First-principles data

KLiBr2 (space group P4/mmm) by r²SCAN -> hole mass (harmonic mean over directions) 1.176 m_e
ScGaN2 (space group P3m1) by GGA-PBEsol -> hole mass (harmonic mean over directions) 2.299 m_e, shear modulus (Hill average) 58.13 GPa, Young's modulus (Hill average) 155.3 GPa, elastic constant C11 259.6 GPa, elastic constant C12 121.3 GPa
TiSi3C4 (space group P-4m2), (001) in-plane biaxial strain of -1% by r²SCAN -> hole mass (harmonic mean over directions) 0.629 m_e, energy relative to the unstrained cell 2.965 meV/atom, mean in-plane stress, positive in tension -3.976 GPa
zinc-blende GaP (space group F-43m) by GGA-PBE -> hole mass (harmonic mean over directions) 0.190 m_e [lab value: hole mass = 0.5 m_e (mean value)]